Calculated properties

- orthorhombic ordered Ba2PdTe0.5S0.5 (Imma): vdW-DF-cx (remark: doubtful: it includes the strain energy of another functional's geometry) energy of mixing from Ba2PdS and Ba2PdTe in the Imma structure 43.33 meV/atom